{"compound": "ordered Mg0.25Cd0.75S", "space_group": "P-4m2", "system": "neutral sulfur-site vacancy (V_S), S-rich regime", "method": "r2SCAN", "formation energy [eV]": 3.01}